DFT results

AlBaGe in P63/mmc, hexagonal, neutral Ge antisite on the Al site (GeAl), simulation box of 48 atoms by HSE06 hybrid DFT => DOS within ~0.4 eV of EF 0.386 states/eV per atom
InCuPdTi in F-43m, cubic, neutral In antisite on the Cu site (InCu), simulation box of 32 atoms by HSE06 hybrid DFT => DOS within ~0.4 eV of EF 0.288 states/eV per atom
YCuAs2 in C2/m, Si substituting for As (4-fold site), 1 in 16 by r2SCAN+rVV10 (remark: doubtful: the cells may differ in a second way, such as a distortion that only some of them made, so their differences needn't come from the stated change) => DOS within ~0.4 eV of EF 0.216 states/eV per atom
La8As3PS4 in R-3m, rhombohedral, N dopant on a S site (NS) (site 2 of 2), 1/8 substitution by r2SCAN meta-GGA => DOS within ~0.4 eV of EF 0.351 states/eV per atom
4Hb-tantalum diselenide by SCAN+rVV10 => DOS within ~0.4 eV of EF 0.527 states/eV per atom
AuAl in Pnma, Tl substituting for Al, 12.5% Tl by HSE06 hybrid DFT => DOS within ~0.4 eV of EF 0.193 states/eV per atom
Sc4C2SbAs in Amm2, orthorhombic by OFR2 => DOS within ~0.4 eV of EF 0.293 states/eV per atom
SnSi3C in R3m, neutral Si vacancy (site 1 of 6), 40-atom cell by r2SCAN meta-GGA => DOS within ~0.4 eV of EF 0.154 states/eV per atom
Mg5Si3 in Fmmm, Ge substituting for Si (5-fold site), 1 in 12 by r2SCAN meta-GGA => DOS within ~0.4 eV of EF 0.297 states/eV per atom
Ir6WNb in P-6m2, hexagonal, neutral Ir-site vacancy (VIr) (site 2 of 2), simulation box of 24 atoms by SG4 => DOS within ~0.4 eV of EF 0.488 states/eV per atom
Ti2ZrN in Cmmm, orthorhombic by HSE06 hybrid DFT => DOS within ~0.4 eV of EF 0.359 states/eV per atom
GaCo6Fe5 in Immm, orthorhombic, neutral Fe-site vacancy (VFe) (site 1 of 3), simulation box of 24 atoms by r2SCAN meta-GGA => DOS within ~0.4 eV of EF 0.509 states/eV per atom, spin polarization P close to the Fermi level -39.22 %, net spin magnetization integrated over the cell 44.46 μB, largest local spin magnetic moment μ_spin 3.002 μB
Zr3S2Te4 in P3m1, trigonal, Hf dopant on a Zr site (HfZr) (site 2 of 3), 1/12 substitution by rVV10 (remark: doubtful) => DOS within ~0.4 eV of EF 0.331 states/eV per atom
Ag8P in I4/mmm, tetragonal, neutral Ag-site vacancy (VAg) (next to 11 Ag and 1 P), simulation box of 27 atoms by MS1 => DOS within ~0.4 eV of EF 0.297 states/eV per atom
B8 aluminum phosphide by r2SCAN meta-GGA => DOS within ~0.4 eV of EF 0.140 states/eV per atom
Sr3Ag3Zn8 in C2/m, Al substituting for Zn (5-fold site), 1 in 16 by HSEsol => DOS within ~0.4 eV of EF 0.383 states/eV per atom
Y4C2Te in P21/m by r2SCAN+SOC => DOS within ~0.4 eV of EF 0.465 states/eV per atom
SnSi5CGe5 in Cm, monoclinic by DFT (PBEsol) (remark: doubtful: it relaxed to a cell whose proportions differ from the given one's by over 8%) => DOS within ~0.4 eV of EF 0.107 states/eV per atom
ScTeSe in Cmcm, orthorhombic, P dopant on a Te site (PTe), 12.5% P-doped by r2SCAN+SOC => DOS within ~0.4 eV of EF 0.194 states/eV per atom
SnRh6Sb in Fm-3m, cubic, neutral Sn-site vacancy (VSn), simulation box of 32 atoms by r2SCAN meta-GGA => DOS within ~0.4 eV of EF 0.984 states/eV per atom
SnTa3 in Pm-3n, cubic by DFT (PBEsol) => DOS within ~0.4 eV of EF 1.005 states/eV per atom
Au3Pd12Mo in P4/mmm, tetragonal, Li dopant on an Au site (LiAu) (site 2 of 2), 1/6 substitution by WC => DOS within ~0.4 eV of EF 1.021 states/eV per atom
Bi2La6AsTe3 in P-1, triclinic, Pb dopant on a Bi site (PbBi), 1/6 substitution by r2SCAN meta-GGA => DOS within ~0.4 eV of EF 0.430 states/eV per atom
khatyrkite (CuAl2), Ta dopant on a Cu site (TaCu), 25% Ta-doped by r2SCAN meta-GGA => DOS within ~0.4 eV of EF 0.375 states/eV per atom
YAu5 in F-43m, Ni substituting for Au (6-fold site), 5% Ni by HSE06 hybrid DFT => DOS within ~0.4 eV of EF 0.419 states/eV per atom
A15 Mo3Al in Pm-3n, Nb substituting for Al, 1 in 8 by LAK => DOS within ~0.4 eV of EF 0.467 states/eV per atom
SnAu2SrBa in C2, monoclinic by SCAN+rVV10 => DOS within ~0.4 eV of EF 0.352 states/eV per atom
tetragonal yttrium dicarbide, B dopant on a C site (BC), 1/16 substitution by r2SCAN+SOC => DOS within ~0.4 eV of EF 0.246 states/eV per atom
Hg2Rh in P4/mmm, tetragonal, neutral Hg-site vacancy (VHg), simulation box of 24 atoms by DFT (PBEsol) => DOS within ~0.4 eV of EF 0.502 states/eV per atom
HfZr7N8 in C2/m, C substituting for N (site 4 of 4), 1 in 24 by DFT (PBEsol) => DOS within ~0.4 eV of EF 0.318 states/eV per atom
LaRhPdGa2 in I-4m2, Ag substituting for Pd, 1 in 5 by r2SCAN+SOC => DOS within ~0.4 eV of EF 0.629 states/eV per atom
Zn3Hf3N in Fd-3m, cubic, Ta dopant on a Hf site (TaHf), 1/12 substitution by HSE06 hybrid DFT => DOS within ~0.4 eV of EF 0.444 states/eV per atom